Simulation summary

Pb4CaSe3S2 [No. 8] by DFT-PBEsol → aggregate shear-wave velocity V_S 2.045 km s⁻¹, Θ_D (elastic) 226.4 K
ordered Ba0.25Sr0.5Ca0.25S [No. 10] by DFT-PBEsol → aggregate shear-wave velocity V_S 2.964 km s⁻¹, Θ_D (elastic) 326.6 K
ordered KCuSe0.5S0.5 [No. 12] by PET-MAD-S 1.6 (machine-learned potential) → aggregate shear-wave velocity V_S 2.634 km s⁻¹, Θ_D (elastic) 305.8 K
Pb3SnMo4O16 [No. 146] by PET-OMAD-S (machine-learned potential) → aggregate shear-wave velocity V_S 1.599 km s⁻¹, Θ_D (elastic) 208.2 K
Fr2SeS2 [No. 36] by PET-MAD-S 1.6+D3(BJ) (machine-learned potential) → aggregate shear-wave velocity V_S 1.075 km s⁻¹, Θ_D (elastic) 107.5 K
Zn4Mg2SeS4Te [No. 143] by DFT-HSE06 → aggregate shear-wave velocity V_S 2.548 km s⁻¹, Θ_D (elastic) 299.5 K
ordered Cd0.25Hg0.75Se0.5S0.25Te0.25 [No. 8] by Stillinger-Weber (force field) → aggregate shear-wave velocity V_S 1.670 km s⁻¹, Θ_D (elastic) 182.2 K
RhIrW2 [No. 65] by DFT-PBEsol → aggregate shear-wave velocity V_S 3.175 km s⁻¹, Θ_D (elastic) 430.1 K
Al4Ga2P3As3 [No. 156] by DFT-PBEsol → aggregate shear-wave velocity V_S 3.428 km s⁻¹, Θ_D (elastic) 408.2 K
ordered Cs0.5Rb1.5TlAgTe2 [No. 6] by DFT-PBEsol → aggregate shear-wave velocity V_S 1.165 km s⁻¹, Θ_D (elastic) 116.3 K
BaEu4Cd [P4/mmm] by DFT-HSE06 (remark: doubtful: it relaxed to a cell whose proportions differ from the given one's by over 8%) → aggregate shear-wave velocity V_S 1.281 km s⁻¹, Θ_D (elastic) 116.9 K
ordered MgSe0.5S1.5 [No. 6] by PET-MAD-S 1.6 (machine-learned potential) → aggregate shear-wave velocity V_S 2.633 km s⁻¹, Θ_D (elastic) 316.9 K